First-principles data

formula  space group  system  functional  remark  result
(011̄2)-oriented Sc₄Ir₃Zn surface  R3̄m  terminated by half a layer of Ir, with 2 Sc beneath  r²SCAN  -  surface energy 1.91 J/m²
Sr₂Ge₃O₈  C2/m  O-site vacancy (V_O), lattice site 8j, frac. coords. 0.09 0.22 0.88, grown under conditions where the defect forms most readily  r2SCAN with HSE06 band edges  further charges may be stable  formation energy with Fermi level at valence band top (charge +2) -4.08 eV; formation energy with Fermi level at valence band top (charge +1) -0.98 eV; formation energy with Fermi level at valence band top (charge 0) 1.44 eV